monoclinic (P21/c) HfO2 with Be on 9.38% of the cation sites and compensating vacancies on 4.69% of the O sites, stress-free, one quasi-random Hf29Be3O61 cell / PBEsol (remark: not checked against measurements) / mean optical permittivity: 4.68
gaseous GeMe(NH2), name: amido(methyl)germanium / binary-encounter-Bethe (BEB) theory on Hartree-Fock orbitals with an ωB97M-V threshold (remark: not checked against measurements) / electron-impact ionization rate coefficient (Maxwellian electrons, kT = 2 eV): 5e-16 m³/s / electron-impact ionization rate coefficient (Maxwellian electrons, kT = 3 eV): 3.1e-15 m³/s / electron-impact ionization rate coefficient (Maxwellian electrons, kT = 5 eV): 1.7e-14 m³/s / electron-impact ionization rate coefficient (Maxwellian electrons, kT = 10 eV): 7.4e-14 m³/s
a-SiO2 with 4.1 OH/nm², etch step (*O)2SiF2 + HF(g) + HF(g) → (*O)SiF3 + *OH + HF(g) (HF breaking the Si-O back bond, with a second HF as the proton's relay), reactant-state bonds at one Si centre: r(Si–F) = 1.58/1.58 Å, r(Si–O) = 1.59/1.61 Å, cell area = 1.45 nm² / transition-state theory on ωB97M-V//r2SCAN+rVV10 (remark: r2SCAN+rVV10 missed its lab check on barriers; one patch of a glass that a learned potential made; one site of one small amorphous model; the reference surface relaxed to a lower form; the surface is metastable, as it has a lower form) / log10 of the rate constant of crossing the barrier in s⁻¹ (from the adsorbed state, 25 °C): -2.8 / log10 of the rate constant of crossing the barrier in s⁻¹ (from the adsorbed state, 250 °C): 3.1 / log10 of the rate constant of crossing the barrier in s⁻¹ (from the adsorbed state, 600 °C): 6.2
Ti(CH3)Cl adsorbed on Si-terminated C49-TiSi2(021) (axes a < c < b) / optB88-vdW//rev-vdW-DF2 (remark: the same calculation in rev-vdW-DF2 missed its lab check) / formation energy (against Ti(s), CH4(g), HCl(g) and H2(g)): -2.15 eV
gas-phase reaction [In(NHMe)3]2 → 2 In(NHMe)3 / PBE0-D3(BJ) (remark: not checked against measurements) / dissociation enthalpy at 298 K: 195.0 kJ/mol / reaction entropy at 298 K and 1 bar: 213 J/(mol K)
non-crystalline In–Ga–Zn oxide with [In]:[Ga]:[Zn] = 3:1:1, In atom (neighbours O at 2.10, 2.13, 2.18, 2.18 and 2.21 Å; nearest metal Ga at 3.00 Å; 2.24 Å from the defect) at an O vacancy (charge +1; the missing O was bonded to 4 In; nearest metals In at 2.1 Å, In at 2.2 Å, In at 2.6 Å, In at 2.6 Å and In at 3.7 Å) / LAK on r2SCAN geometries (remark: a learned potential made the glass; it may ionize in a larger cell; this form is never the stable one in HSE06) / net s spin on the atom (in its PAW sphere): 0.028 electrons / net p spin on the atom (in its PAW sphere): 0.020 electrons / net d spin on the atom (in its PAW sphere): 0.006 electrons
Si2N2O (space group Cmc2_1), N_O, charge 0, spin 1/2, about Cs symmetry, nucleus: N with 2 Si at 1.70 Å, part of the defect and with the most spin / r2SCAN on HSE06 geometries (remark: in a test radical the isotropic part was over 25% off the all-electron value) / isotropic ¹⁴N hyperfine coupling a: 48.1 MHz / axial ¹⁴N hyperfine coupling b (A∥ = a + 2b): 37.0 MHz
c-Si, Mn interstitial migration, path: the lowest for long-range travel, charge +1 / HSE06 (remark: the same calculation in r2SCAN missed its lab check) / lowest principal value of the saddle's elastic dipole less the ground state's orientation average (positive if it expands the crystal): 0.8 eV / middle principal value of the saddle's elastic dipole less the ground state's orientation average (positive if it expands the crystal): 2.9 eV / highest principal value of the saddle's elastic dipole less the ground state's orientation average (positive if it expands the crystal): 6.9 eV
CoCp(CO)2 adsorbed on bare Ru(0001), coverage 0.99 per nm², reacted: split into CoC6H5O (on Ru) and CO (on Ru), 1 Co-C bond opened / vdW-DF2 (remark: the same calculation in r2SCAN+rVV10 missed its lab check; other products may be lower) / reactive adsorption energy from the gas (negative if exothermic): -2.48 eV
splitting of Mo(PF)F2* into co-products MoF2* and PF* on the (110) face of molybdenum / rev-vdW-DF2 / Mo-P distance in the transition state (breaking bond): 2.86 Å / magnitude of the transition state's imaginary frequency (rigid slab): 49 cm-1 / net Bader charge on the adsorbate in the transition state: -1.05 e / zero-point correction to the forward barrier: -0.01 eV
MoSe2/WSe2/WSe2 trilayer with AbA BaB AbA stacking (bottom to top), stacking sequence read from the bottom up, capital letters denote anions, lattice-matched by strain / HSE06-D3(BJ) on r2SCAN+rVV10 geometries (remark: not checked against measurements) / electrostatic potential step (vacuum above minus below): 28.2 mV / out-of-plane 2D polarization (positive upward): 0.250 pC/m
hydroxylated monoclinic HfO2(-111), with 2.3 terminal OH and 2.3 bridging OH per nm², C atom (in C13H17HfO; bonded to 3 H and O) of the adsorbed product of the step O-H* + Hf(MeCp)2Me(OMe) → O-Hf(MeCp)2(OMe)* + CH4, coverage 0.76 per nm² / HSE06 ΔSCF on r2SCAN+rVV10 geometries (remark: not checked against measurements; the product may have lower forms) / core-level C 1s binding-energy shift (relative to C bonded to 3 H and O in gaseous Hf(MeCp)2Me(OMe)): -0.37 eV
gas-phase reaction In(NEtMe)3 + H2O → In(NEtMe)2(OH) + HNEtMe / r2SCAN-D4//PBE0-D3(BJ) (remark: not checked against measurements; the saddle lies below the separated products; the reactants first form a complex; the barrier from the reactants' complex may be much higher) / activation enthalpy at 298 K (one step, from separated reactants): -62.6 kJ/mol
α-Al2O3 (space group R-3c), Li on Al's site, in its lowest form at each charge / HSEsol (remark: not checked against measurements) / relaxation volume (charge -1, Fermi level at the valence band top): 3.6 Å³ / relaxation volume (charge -1, Fermi level at the conduction band bottom): -4.3 Å³
interstitial H in amorphous InGaZnO4 of low density (4.75 g/cm³), mean over 6 sites with 1 In around the site / HSE06 (remark: a learned potential made the glass; not checked against measurements; in r2SCAN it would probably ionise first at some sites; a larger cell would probably lower r2SCAN's barrier at some sites) / lowest single-hop barrier (charge -1, from H on metal to a hydroxyl): 0.93 eV
gaseous Rh(acac)(C2H4)2, name: (acetylacetonato)bis(ethylene)rhodium / B2GP-PLYP-D3(BJ)//ωB97X-D3(BJ) (remark: not checked against measurements) / vertical ionization energy: 7.60 eV / adiabatic ionization energy: 7.40 eV / adiabatic electron affinity: 0.21 eV / anion vertical detachment energy: 2.77 eV
Mo5Si3 (space group I4/mcm), V_Mo, 4-fold Wyckoff position with -42m site symmetry / PBEsol + dilute-defect thermodynamics (remark: the same calculation in r2SCAN missed its lab check on diffusion in compounds) / effective (Arrhenius) formation energy at 300 °C (stoichiometric crystal): 1.16 eV / effective (Arrhenius) formation energy at 300 °C (0.2 at.% excess Mo): 1.65 eV / effective (Arrhenius) formation energy at 300 °C (0.2 at.% excess Si): 0.64 eV
isolated neutral C–Mo atom pair, lowest state found, impact parameter b = 0, vs. Ecm / scalar-relativistic r2SCAN (remark: not checked against measurements) / distance of closest approach (at 1000 eV): 0.4003 Å / distance of closest approach (at 3000 eV): 0.2562 Å
single Na atom on freestanding 1H-MoSe2 monolayer with two adjacent Se column vacancies (four Se atoms missing), adsorption geometry, 77-atom sheet under periodic boundary conditions / HSE06+rVV10 on r2SCAN+rVV10 geometries / highest filled level relative to the vacuum (on the atom's side): -5.27 eV / lowest empty level relative to the vacuum (on the atom's side): -4.80 eV
monoclinic ZrO2, space group P21/c, doped with calcium (9.38% of cation sites) and containing 4.69% compensating oxygen vacancies, cell and ions relaxed to zero stress, single Zr29Ca3O61 SQS cell / LDA (remark: not checked against measurements) / mean optical permittivity: 5.05
O substituting for N at the (11-21) twin boundary in WC-type TaN, one solute atom per 0.66 nm² / r2SCAN (remark: not checked against measurements) / segregation energy from a substitutional site in bulk TaN (negative if bound) (most stable site): -0.60 eV
gaseous ZrF4(C2H4), name: (ethylene)tetrafluorozirconium / binary-encounter-Bethe (BEB) theory on Hartree-Fock orbitals with an ωB97M-V threshold (remark: not checked against measurements; Hartree-Fock's electronic state may differ from DFT's) / total electron-impact ionization cross section at 12 eV: 0.0351 Å² / total electron-impact ionization cross section at 15 eV: 0.333 Å² / total electron-impact ionization cross section at 20 eV: 1.67 Å² / total electron-impact ionization cross section at 30 eV: 5.27 Å² / total electron-impact ionization cross section at 50 eV: 9.07 Å² / total electron-impact ionization cross section at 70 eV: 10.6 Å²
amorphous Ni50Ta50 with one Ni atom replaced by W, mean across local environments, one per site / r2SCAN (remark: this method missed its lab check; a learned potential made the glass; only 1 site gave a value; sites were chosen for an easy hop of the host's atom) / activation energy of the vacancy hop relative to Ni's own (barrier difference less binding): 0.23 eV
bare NiSi(010), in the setting Pnma, whose b is the shortest axis, surface Si atom (bonded to 4 Ni and Si, and to Cl of the adsorbate; 0.1 Å above the adsorbate-free surface's top heavy atom) beside reacted MoOCl4 (split into Cl3MoO (on Ni and Si) and Cl (on Si)), coverage 0.89 per nm² / r2SCAN on r2SCAN+rVV10 geometries (remark: the thin slab distorts; the surface is metastable, as it has a lower form; other products may be lower) / Bader charge of Si (ground state): 0.93 e / Bader charge of Si (with the core hole, counting its charge): 0.17 e
hexagonal GaN, O_N–H_i complex, charge 0, atom: O with 4 Ga at 1.92 to 2.13 Å, part of the defect / PBEsol ΔSCF on r2SCAN geometries (remark: such values missed their lab check) / core-level O 1s binding-energy shift (relative to O on N's site at charge +1): -1.06 eV
Al(N(CH3)2)F adsorbed on Al/Ni-terminated NiAl(110) / optB88-vdW//rev-vdW-DF2 (remark: the same calculation in rev-vdW-DF2 missed its lab check) / formation energy (against Al(s), CH4(g), NH3(g), HF(g) and H2(g)): -1.78 eV
Sr-doped polar orthorhombic ZrO2 (Pca2₁) with Sr on 3.12% of cation sites and charge-compensating vacancies on 1.56% of O sites, (001) film with εxx = εyy = 0% in the film plane, one Zr31SrO63 SQS supercell, homogeneous reversal, former spacer layers carrying the polarization afterwards and former polar layers acting as spacers / r2SCAN (remark: not checked against measurements) / switching barrier: 43.7 meV per formula unit / energy of the reversed state relative to the start, with the dopants left in place: 19.8 meV per formula unit / spontaneous polarization (half the charge switched along c): 46.8 μC/cm²
the reaction SiCH3* + H* → CH4* + Si* on Si-terminated TiSi(210) (axes b < c < a) / r2SCAN+rVV10//rev-vdW-DF2 (remark: the same calculation in rev-vdW-DF2 missed its lab check; a lower path, on which other bonds change too, may exist) / activation barrier from the separately adsorbed reactants: 2.16 eV
amorphous ternary oxide containing indium and gallium in a mole ratio of 3 to 1, O atom (bonded to 1 In and 2 Ga; 3.43 Å from the defect) at interstitial H (charge +1; as a hydroxyl; nearest metals In at 2.4 Å, Ga at 2.7 Å, In at 2.7 Å, In at 2.8 Å and In at 2.9 Å) / LAK on r2SCAN geometries (remark: such values missed their lab check; a learned potential made the glass) / quadrupole coupling C_Q of ¹⁷O: 2.96 MHz
the first transition state in the aqueous cleavage of the Ga-O bond of Ga(OH)2(H2O)-OGa(OH)2(H2O) (a cluster model of Ga2O3) by HF with H3O⁺, 3 further explicit waters, etchant at 1 mol/L, its parts already together, a path on which the metal first binds the new group; at this point: Ga-F forms / ωB97M-V/SMD//B3LYP-D4 / Ga-O Wiberg bond order (bond to the leaving group): 0.49 / intrinsic atomic orbital charge on the central Ga: 1.41 e / intrinsic atomic orbital charge on the leaving O: -0.81 e / Ga-F Wiberg bond order (forming bond): 0.09
hydrogen-covered (0001) face of 4H-SiC with bilayer-high surface steps, reaction SiCl2(g) + H* → SiHCl2* (insertion in a surface bond) at a surface C atom at a step's edge, in-plane supercell area 2.62 nm² / transition-state theory on ωB97M-V//r2SCAN+rVV10 (remark: not checked against measurements) / log10 of the rate of crossing the barrier in s⁻¹ (from the gas at 1 Torr, per free site, 1100 °C): -5.7 / log10 of the rate of crossing the barrier in s⁻¹ (from the gas at 1 Torr, per free site, 1350 °C): -4.4 / log10 of the rate of crossing the barrier in s⁻¹ (from the gas at 1 Torr, per free site, 1600 °C): -3.4 / log10 of the rate constant of crossing the barrier in s⁻¹ (from the adsorbed state, 1100 °C): 3.1 / log10 of the rate constant of crossing the barrier in s⁻¹ (from the adsorbed state, 1350 °C): 4.5
β-phase Si3N4(10-10) with 4.5 NH2 and 4.5 NH per square nanometre and H2O adsorbed on it, molecular adsorption, coverage 0.76 nm⁻² / RPA+rSE@PBEsol//r2SCAN+rVV10 (remark: not checked against measurements) / adsorption energy (negative if bound): -0.55 eV